First-principles data

DFT (r2SCAN) predicts that BaLaPd8B2 [P6/mmm, #191] has an elastic constant C11 of 203 GPa, an elastic constant C12 of 99.7 GPa, an elastic constant C13 of 76.2 GPa, an elastic constant C33 of 216 GPa and an elastic constant C44 of 40.2 GPa.
DFT (r2SCAN) gives Tm3Cu4Si4 [Immm] an elastic constant C44 of 83.5 GPa, an elastic constant C55 of 85.1 GPa and an elastic constant C66 of 106 GPa.
r2SCAN+rVV10 predicts that C6H10Cl2Cu2N2O2 [C2/c, #15] (remark: elastically unstable) has an elastic constant C11 of 36.3 GPa, an elastic constant C12 of 13.3 GPa, an elastic constant C13 of 12.3 GPa, an elastic constant C22 of 23.0 GPa, an elastic constant C23 of 4.5 GPa and an elastic constant C33 of 27.4 GPa.
DFT (r2SCAN) predicts that Hg2ZnS3 [P3m1, #156] has an elastic constant C11 of 87.1 GPa, an elastic constant C12 of 46.2 GPa, an elastic constant C13 of 47.4 GPa, an elastic constant C33 of 114 GPa, an elastic constant C44 of 16.3 GPa and an elastic constant C14 of -7.6 GPa.
DFT (r2SCAN) predicts that Ca2Zn7Al [P-4m2] has an elastic constant C11 of 93.2 GPa, an elastic constant C12 of 33.1 GPa, an elastic constant C13 of 59.7 GPa, an elastic constant C33 of 86.6 GPa, an elastic constant C44 of 32.2 GPa and an elastic constant C66 of 28.5 GPa.
DFT (r2SCAN) gives VPdAu2 [P21/m, #11] an elastic constant C44 of 75.4 GPa, an elastic constant C55 of 41.3 GPa, an elastic constant C66 of 82.2 GPa, an elastic constant C15 of -1.3 GPa, an elastic constant C25 of -3.2 GPa and an elastic constant C35 of 0.7 GPa.
DFT (r2SCAN) predicts that Zr2Fe2GeSiC [Cm] has an elastic constant C11 of 307 GPa, an elastic constant C12 of 117 GPa, an elastic constant C13 of 68.9 GPa, an elastic constant C22 of 260 GPa, an elastic constant C23 of 137 GPa and an elastic constant C33 of 248 GPa.
r2SCAN+U predicts that CuCoCrO4 [P4122, #91] has an elastic constant C11 of 356 GPa, an elastic constant C12 of 172 GPa, an elastic constant C13 of 148 GPa, an elastic constant C33 of 202 GPa, an elastic constant C44 of 88.0 GPa and an elastic constant C66 of 87.5 GPa.
DFT (r2SCAN) gives Ca2Pd4Ga5 [Fmmm, #69] an elastic constant C44 of 38.1 GPa, an elastic constant C55 of 50.7 GPa and an elastic constant C66 of 38.7 GPa.
DFT (r2SCAN) predicts that W4Ir5Ga [P4/mmm, #123] has an elastic constant C11 of 680 GPa, an elastic constant C12 of 112 GPa, an elastic constant C13 of 220 GPa, an elastic constant C33 of 507 GPa, an elastic constant C44 of 191 GPa and an elastic constant C66 of 111 GPa.
DFT (r2SCAN) gives Sc3Co2Si3 [Cmcm, #63] an elastic constant C11 of 245 GPa, an elastic constant C12 of 89.0 GPa, an elastic constant C13 of 50.9 GPa, an elastic constant C22 of 220 GPa, an elastic constant C23 of 71.7 GPa and an elastic constant C33 of 246 GPa.
DFT (r2SCAN) gives MnInAlS4 [Imma, #74] an elastic constant C11 of 135 GPa, an elastic constant C12 of 43.8 GPa, an elastic constant C13 of 65.1 GPa, an elastic constant C22 of 147 GPa, an elastic constant C23 of 68.7 GPa and an elastic constant C33 of 120 GPa.
r2SCAN+rVV10 predicts that C3H9AlCl2OSi [P21/c, #14] has an elastic constant C44 of 5.1 GPa, an elastic constant C55 of 3.1 GPa, an elastic constant C66 of 4.4 GPa, an elastic constant C15 of 1.0 GPa, an elastic constant C25 of -0.5 GPa and an elastic constant C35 of -1.3 GPa.
r2SCAN+rVV10 predicts that C5H5Cs [Pnma] has an elastic constant C44 of 0.8 GPa, an elastic constant C55 of 5.6 GPa and an elastic constant C66 of 4.4 GPa.
DFT (r2SCAN) gives Cs2CdV2O6Cl2 [Cm, #8] an elastic constant C11 of 46.7 GPa, an elastic constant C12 of 11.6 GPa, an elastic constant C13 of 12.4 GPa, an elastic constant C22 of 63.9 GPa, an elastic constant C23 of 18.3 GPa and an elastic constant C33 of 29.4 GPa.
r2SCAN+rVV10 gives Ba6Bi3O [Cmc21, #36] an elastic constant C11 of 34.0 GPa, an elastic constant C12 of 15.6 GPa, an elastic constant C13 of 16.4 GPa, an elastic constant C22 of 35.3 GPa, an elastic constant C23 of 16.7 GPa and an elastic constant C33 of 40.3 GPa.
DFT (r2SCAN) gives EuNiIn2 [Cmcm, #63] an elastic constant C44 of 31.4 GPa, an elastic constant C55 of 58.7 GPa and an elastic constant C66 of 30.1 GPa.
DFT (r2SCAN) gives YAu2Zn5 [Immm, #71] an elastic constant C44 of 30.7 GPa, an elastic constant C55 of 50.4 GPa and an elastic constant C66 of 38.6 GPa.
DFT (r2SCAN) gives TiVMn2As4 [P2/m] an elastic constant C11 of 139 GPa, an elastic constant C12 of 61.5 GPa, an elastic constant C13 of 53.8 GPa, an elastic constant C22 of 154 GPa, an elastic constant C23 of 60.4 GPa and an elastic constant C33 of 134 GPa.
r2SCAN+U predicts that Ca2NiTaO6 [P21/m] has an elastic constant C11 of 255 GPa, an elastic constant C12 of 110 GPa, an elastic constant C13 of 103 GPa, an elastic constant C22 of 302 GPa, an elastic constant C23 of 108 GPa and an elastic constant C33 of 254 GPa.
DFT (r2SCAN) gives Y4RhSeS2 [P2/m, #10] an elastic constant C44 of 61.1 GPa, an elastic constant C55 of 37.3 GPa, an elastic constant C66 of 48.0 GPa, an elastic constant C15 of -6.1 GPa, an elastic constant C25 of 15.6 GPa and an elastic constant C35 of -1.6 GPa.
DFT (r2SCAN) gives Ca2NiGa3 [P63/mmc, #194] an elastic constant C11 of 117 GPa, an elastic constant C12 of 33.4 GPa, an elastic constant C13 of 38.9 GPa, an elastic constant C33 of 158 GPa and an elastic constant C44 of 47.4 GPa.
DFT (r2SCAN) gives Hf4CuSi4 [C2/m] an elastic constant C44 of 128 GPa, an elastic constant C55 of 94.4 GPa, an elastic constant C66 of 102 GPa, an elastic constant C15 of -0.7 GPa, an elastic constant C25 of -1.8 GPa and an elastic constant C35 of 16.6 GPa.
DFT (r2SCAN) predicts that Na2SnGe2O6(OH)2 [P-1, #2] has an elastic constant C11 of 107 GPa, an elastic constant C12 of 38.3 GPa, an elastic constant C13 of 34.2 GPa, an elastic constant C22 of 133 GPa, an elastic constant C23 of 37.9 GPa and an elastic constant C33 of 118 GPa.